Simulation summary

## AlAs, oxygen-on-arsenic substitution neighboring hydrogen at an interstitial site (O_As–Hᵢ), charge +2, Cs symmetry, local vibrational mode: the 6th highest of 7, in a phonon gap
r²SCAN results
remark: its lab check passed, but had no case like this
harmonic frequency ω: 245 cm^-1
¹⁸O-labelled mode wavenumber in the harmonic approximation (label replacing the ¹⁶O of the defect): 239 cm^-1

## gaseous SiF2Cl, name: chlorodifluorosilyl radical
binary-encounter-Bethe (BEB) theory on G0W0 levels//ωB97X-D3(BJ) results
remark: not checked against measurements
position of the maximum in the electron ionisation cross-section: 88 eV

## amorphous oxide with a metal composition of In:Ga:Zn = 1:2:1, O atom (bonded to 1 In and 2 Zn; to 1 In, 1 Ga and 2 Zn without the defect; 2.49 Å from the defect) at an O vacancy with two H 2.2 and 4.7 Å away (charge +2; as one H on metal and a hydroxyl; the missing O was bonded to 2 In, 1 Ga and 1 Zn; the metals nearest to the vacant site are Zn at 2.0 Å, Ga at 2.1 Å, In at 2.5 Å, In at 2.9 Å and Ga at 3.2 Å)
r²SCAN results
remark: not checked against measurements; a learned potential made the glass; without the cell's charged background, about 0.2 eV higher per unit of positive charge; with the core hole its sign may differ
initial-state chemical shift of the O 1s binding energy from its mean in the defect-free film: -0.01 eV
O 1s BE shift (initial state only, same atom, defective minus pristine): 0.04 eV

## first-order saddle point on the gas-phase protolysis pathway from GeCl₄ + (CH₃)₂NNH₂ to GeCl₃NHN(CH₃)₂ + HCl, singlet PES
ωB97X-D3(BJ) results
d(Ge–Cl) of the breaking bond: 3.02 Å
MBO of the breaking Ge–Cl bond: 0.28
d(H–N) of the breaking bond: 1.13 Å
MBO of the breaking H–N bond: 0.66
Ge-N distance (forming bond): 1.92 Å
Ge–N Mayer bond order (forming bond): 0.83

## bare Mo(110) surface, band of the rock of CH3 bonded to N (the highest in wavenumber of 4 such; one mode per cell) at the reacting site before the step NMe2* → MeN=CH2* + H* (earlier: NMe2 is adsorbed alone), computational cell 1.1 nm² in area
rev-vdW-DF2 results
remark: such values missed their lab check in r2SCAN+rVV10
harmonic frequency ω: 1157 cm^-1

## amorphous oxide with a metal composition of In:Ga:Zn = 3:2:1, Ga atom (bonded to 4 O; 3.14 Å from the defect) at an O vacancy (charge +2; the missing O was bonded to 1 In, 2 Ga and 1 Zn; nearest metals In at 2.3 Å, Zn at 2.4 Å, Ga at 2.6 Å, Ga at 2.7 Å and Ga at 3.1 Å)
HSE06 on r²SCAN geometries results
remark: such values missed their lab check; a learned potential made the glass
gallium-71 quadrupolar coupling C_Q: 24.4 MHz

## MgO, boron-on-magnesium substitution neighboring a sodium-on-magnesium substitution (BMg–NaMg), lowest-energy configuration for each charge state
DD-r²SCAN results
remark: not checked against measurements
(0/-1) defect level above the top of the valence band: 7.42 eV
linear pressure coefficient of ε(0/-1) − E_VBM: 3 meV/GPa
pressure coefficient of E_C − ε(0/-1): 61 meV/GPa

## an extra B atom in amorphous W4N, relaxed from the largest voids, mean over sites
r²SCAN results
remark: a learned potential made the glass
net atomic charge of B at its resting site from Bader analysis: -0.65 e
volume assigned to boron at rest by Bader partitioning of the charge density: 8.7 Å3
magnetic moment of B at rest: 0 Bohr magnetons
shortest interatomic distance from B after relaxation: 1.92 Å

## Rh (Fm3̄m), (111) cleavage through a layer of substitutional Au on Rh sites, 4.0 Au atoms/nm² (1 per 4 primitive surface cells), charge-neutral supercell, cleaved between atomic layers 2.19 Å apart
PBEsol on rescaled r²SCAN geometries results
remark: not checked against measurements; may be of another magnetic state
relaxed cleavage energy (sum over both faces): 4.21 J m⁻²

## AlN, beryllium-on-aluminum substitution neighboring a nitrogen vacancy defect (BeAl–VN), charge +2, atom: Be with 3 N at 1.69 to 1.70 Å, part of the defect
r²SCAN ΔSCF results
remark: such values missed their lab check, which had only other elements; functionals differ on Be's initial-state shifts
initial-state Be 1s binding-energy shift with respect to the Be_Al defect with charge -1: 1.15 eV
core-hole screening contribution to the Be 1s binding-energy shift with respect to substitutional Be_Al with charge -1: 0.33 eV

## fluorinated monoclinic HfO₂(1̄11) with a surface F density of 18.3 × 10¹⁴ cm⁻², C atom (bonded to H, 2 C and Zr; one of 5 alike) of intact adsorbed ZrCp(NMe2)3, coverage 0.76 × 10¹⁴ cm⁻²
r²SCAN+rVV10 results
remark: the surface is metastable, as it has a lower form; partly dissociated, with a bond stretched by over 18%; a bond of the surface opens
length of the C–H bond: 1.08 Å
C-C bond length (min): 1.41 Å
maximum C–C bond length: 1.42 Å
length of the C–Zr bond: 2.51 Å
vertical distance above the highest heavy atom of the adsorbate-free surface: 3.5 Å

## MgF2(110), ligand transfer F* + B(CH3)3 → CH3* + BF(CH3)2, which hands CH3 to a top Mg atom (originally bonded to 5 F), 1.58 nm² cell
r²SCAN+rVV10 results
remark: this method missed its lab check on barriers; a lower path may exist
activation energy E_a, referenced to the adsorbed state: 2.21 eV
transition-state energy vs. reactants at infinite separation: 1.39 eV
E_TS − E_products(ads): 0.17 eV

## HCHO(ads) → HCO(ads) + H(ads) on Ir(111) at a PF₃ precoverage of 2.9 nm⁻², slab area 1.03 × 10⁻¹⁴ cm² per cell
rev-vdW-DF2 results
remark: the saddle is mainly another motion than the bond's breaking
length of the breaking C-H bond in the transition state: 1.15 Å
abs(ν_imag) at the TS, rigid slab: 157 cm^-1
net adsorbate charge at the transition state from Bader analysis: -0.40 e
ZPE correction to E_a,fwd: -0.07 eV

## amorphous oxide with a metal composition of In:Ga:Zn = 1:3:6, Ga atom (bonded to 5 O; 2.46 Å from the defect) at interstitial H (charge +1; as a hydroxyl; nearest metals Zn at 2.3 Å, Zn at 2.4 Å, Ga at 2.5 Å, Zn at 2.6 Å and Ga at 2.7 Å)
HSE06 on r²SCAN geometries results
remark: such values missed their lab check; a learned potential made the glass
gallium-71 quadrupolar coupling C_Q: 13.5 MHz

## the reaction Sc(Me-amd)Cp2* → Sc(Me-amd)(Cp)* + (Cp)* on Al/Sc-terminated Al3Sc(111) precovered with 6.9 H per nm², 2.03 nm² cell, Me-amd: N,N'-dimethylacetamidinate
optB88-vdW//rev-vdW-DF2 results
remark: the same calculation in rev-vdW-DF2 missed its lab check on clean surfaces' barriers; the search may have missed a lower arrangement of the layer; the barrier may be far too high, as the top wasn't joined to the reactant; no saddle, as the path falls straight to the products
top of the proposed energy profile, referenced to the adsorbed reactant: 0.68 eV

## reaction Ni(acac)2* → Ni(acac)* + acac* on Al/Ni-terminated NiAl(110) precovered with 21.9 Ni per nm², 1.64 nm² cell, acac: acetylacetonate
optB88-vdW//rev-vdW-DF2 results
remark: the same calculation in rev-vdW-DF2 missed its lab check on clean surfaces' barriers; only an estimate, as no saddle converged; it binds differently on the clean surface; the clean surface's value is doubtful
E_TS(covered) − E_TS(clean), both relative to the gas phase: -0.65 eV

## bare Ru(0001) surface, one impact of a neutral 15 eV Ar atom, normally incident, aimed 0.77 Å from a top-layer Ru atom and 1.30 Å from one 2.0 Å deep, substrate temperature 0 K, depths relative to the highest substrate atom, negative above it
r²SCAN molecular dynamics results
remark: one trajectory, not a mean
projectile kinetic energy at 1.3 fs: 15.03 eV
projectile kinetic energy at 8.9 fs: 14.98 eV
projectile kinetic energy at 16.6 fs: 14.81 eV
projectile kinetic energy at 24.3 fs: 13.70 eV
projectile kinetic energy at 35.2 fs: 3.50 eV
projectile kinetic energy at 52.2 fs: 4.96 eV

## the reaction AlH(CH3)2* → Al(CH3)2* + H* on Al-terminated γ-TiAl(110) precovered with 8.8 Cl per nm², 1.37 nm² cell
harmonic transition-state theory on RPBE//rev-vdW-DF2 results
remark: the layer has a lower arrangement that the search missed; the surface itself rearranges; counts from the reactant's rearranged layer; the top may be too high, as its layer is in a higher form than the reactant's; the search may have missed a lower arrangement of the layer; may include a further rebuilding of the surface; the layer is metastable; any barrier to entering the layer is left out
log10(s_r) at 300 °C, with s_r the reactive sticking coefficient without blocking by the layer: -5.1

## amorphous oxide of In and Zn in the atomic ratio 5:1, In atom (bonded to 6 O; 3.73 Å from the defect) at interstitial H (charge -1; as H on metal; nearest metals In at 1.9 Å, In at 1.9 Å, In at 3.2 Å, In at 3.2 Å and In at 3.5 Å)
r²SCAN results
remark: not checked against measurements; a learned potential made the glass; usually not the lowest form at this charge; includes a lasting rearrangement of the glass; without the cell's charged background, about 0.2 eV higher per unit of positive charge; with the core hole its sign may differ
initial-state chemical shift of the In 1s binding energy from its mean in the defect-free film: -0.16 eV
In 1s BE shift (initial state only, same atom, defective minus pristine): -0.03 eV

## HfSiO4 (I41/amd), Bi on Hf's site, charge 0, spin 1/2, about D2d symmetry, nucleus: Hf with 8 O at 2.09 to 2.26 Å, 6.6 Å from the atom with the most spin, mean of 4 alike
r²SCAN on HSE06 geometries results
local spin population from Voronoi analysis: 0.001 electrons

## GaSb, yttrium-on-gallium substitution (YGa), neutral, off-site Y, vacancy–interstitial-like, defect concentration 1×10²⁰ cm⁻³
r²SCAN + T-matrix and Boltzmann transport results
remark: this method missed its lab check
lattice thermal conductivity at 300 K with defect scattering from the mass difference only: 35.2 W/(m K)
κ_lat at 300 K with the defect modeled as a pure force-constant perturbation: 11.0 W/(m K)

## BN (F4̄3m), lattice N atom given an initial recoil energy, 56.3 eV PKA bonded to 4 B, 184-atom supercell, 0 K, recoil along [0.32 -0.48 1], 26° from the direction to a bonded neighbor, impact parameter 0.6 Å relative to the N atom 4.4 Å ahead, single trajectory
r²SCAN molecular dynamics results
potential energy increase ΔU with respect to the ideal lattice after 25.66 fs: 44.05 eV
potential energy increase ΔU with respect to the ideal lattice after 39.68 fs: 40.33 eV
potential energy increase ΔU with respect to the ideal lattice after 58.62 fs: 33.25 eV
potential energy increase ΔU with respect to the ideal lattice after 87.2 fs: 32.68 eV
potential energy increase ΔU with respect to the ideal lattice after 130.89 fs: 32.55 eV

## aqueous cleavage of the Si-Sb bond of SiH2(OH)-SbH2 (a cluster model of antimony-doped silicon) by acid hydrolysis with H3O⁺, associative attack at 1 molar etchant, with 3 more water molecules included explicitly
LC-ωPBE-D3(BJ)/SMD//B3LYP-D4 results
remark: this method missed its lab check; no saddle was found, so a constrained structure stands in for it; probably too high, as the hydronium must stay beside the bond
Gibbs energy of the Si–O bond-forming transition state (TS2) at 25 °C measured from the reactants at infinite separation: 86.8 kJ mol⁻¹

## gaseous TiClI, name: chloroiodotitanium
binary-encounter-Bethe (BEB) theory on Hartree-Fock orbitals with an ωB97M-V threshold results
remark: not checked against measurements
maximum total electron-impact ionization cross section: 11.9 Å²
position of the maximum in the electron ionisation cross-section: 61 eV

## Hf-O bond-breaking reaction in wet etching of Hf silicate by aqueous HCl (cluster model Hf(OSiH₃)₂(OH)-OSiH₃), 1 M pre-complexed etchant, +3 explicit H2O, new metal-ligand bond forms first
r²SCAN-D4/SMD//B3LYP-D4 results
remark: this method missed its lab check; the metal has fewer neighbors than in many solids, so may react far more easily than its film; the metal may hold too few waters; ωB97M-V's barriers on metals are below measured ones; forms with a further bridge, which can be much lower, were left out
largest free energy barrier at 25 °C measured from the reactants or any preceding minimum: 71.3 kJ mol⁻¹
log10(k_Eyring/s⁻¹) per bond at 25 °C with 1 mol/L pre-associated etchant: 0.3

## Al-terminated D0₂₃-ZrAl₃(110) with adsorbed Al(N(CH₃)₂)I2
detailed balance with unit sticking on optB88-vdW//rev-vdW-DF2 results
remark: the same calculation in rev-vdW-DF2 missed its lab check on binding energies; some starts fell apart, so it may be short-lived
log10 of the desorption rate constant in s⁻¹ at 200 °C: -10.4
log10 of the desorption rate constant in s⁻¹ at 300 °C: -5.4
log10 of the desorption rate constant in s⁻¹ at 400 °C: -1.9

## amorphous In-Ga-Zn oxide (In:Ga:Zn = 5:1:6), O atom (bonded to 1 In and 3 Zn; 2.86 Å from the defect) at an O vacancy with one H 2.4 Å away (charge -1; as H on metal; the missing O was bonded to 1 In and 2 Zn; the metals nearest to the vacant site are Zn at 1.5 Å, Zn at 1.6 Å, In at 2.4 Å, Zn at 2.8 Å and Zn at 2.9 Å)
r²SCAN results
remark: such values missed their lab check; a learned potential made the glass; it may ionize in a larger cell; metals trap two of the electrons, and in HSE06 such forms are almost never as stable as charge +1
nuclear quadrupole coupling constant C_Q of ¹⁷O: 0.85 MHz
EFG asymmetry parameter η: 0.81

## ZnO, copper-on-zinc substitution neighboring a silicon-on-zinc substitution (CuZn–SiZn), charge +1, C1 symmetry, local vibrational mode: the 5th highest of 6, mostly of atoms other than the defect's Si, in a phonon gap
r²SCAN results
remark: its lab check passed, but had no case like this
harmonic frequency ω: 335 cm^-1
harmonic wavenumber for ²⁸Si → ³⁰Si isotopic substitution at the Si atom of the defect: 335 cm^-1

## polar orthorhombic (Pca21) HfO2 with Mg on 6.25% of the cation sites and compensating vacancies on 3.12% of the O sites, (001) film at -2% biaxial strain, one quasi-random Hf30Mg2O62 cell, uniform polarization reversal with the polar and spacer layers swapping roles
HSE06 on r²SCAN+rVV10 geometries results
remark: not checked against measurements
activation barrier for ferroelectric switching: 64.7 meV per formula unit

## aqueous reaction of water with the SiGe model cluster Si(OH)₃-Ge(GeH₃)₃ that breaks the Si–Ge bond, in neat water with 3 additional explicit waters, associative route
LC-ωPBE-D3(BJ)/SMD//B3LYP-D4 results
remark: this method missed its lab check
Gibbs free energy of association of the separated reactants into the reactant complex at 25 °C: 0.9 kJ mol⁻¹
G(TS1) − G(separated reactants) for Si–O formation at 25 °C: 54.5 kJ mol⁻¹
ΔG(INT1, adduct) at 25 °C relative to separated reactants: 47.3 kJ mol⁻¹
relative free energy of TS2 at 25 °C (Si-Ge cleavage, separated reactants taken as zero): 78.6 kJ mol⁻¹
ΔG of the second intermediate vs. separated reactants (bond broken, new group bound to the center, 25 °C): 61.6 kJ mol⁻¹
Gibbs free energy of TS3 (H transfer) relative to the separated reactants at 25 °C: 85.1 kJ mol⁻¹

## GaN(0001) with 1.9 × 10¹⁴ HCl/cm² adsorbed on an initial termination of 75% Ga–NH₂ and 25% Ga–NH₃, periodic surface cell, 1.05 nm² in area
r²SCAN+rVV10 results
remark: a rebuilt layer, which a real surface needn't reach; from a provisional projection; the polar slab has an unscreened field
mean ICOHP of the intact N–Ga back bonds before modification, for surface N bonded to 1 H of the added atoms: -5.65 eV
mean ICOHP of remaining nitrogen–gallium back bonds after the modification at surface N attached to 1 added H: -5.56 eV

## regular C-C bond with an added S atom near the SiO₂/polar-face 4H-SiC interface (model 4), 4H-SiC(0001) Si-face/SiO₂, interface no. 1, 1.1 Å on the semiconductor side
r²SCAN results
remark: one site in one model; not checked against measurements
sulfur binding energy (positive when bound, relative to the free atom) for a charge-conserving reaction at q = -1: 1.58 eV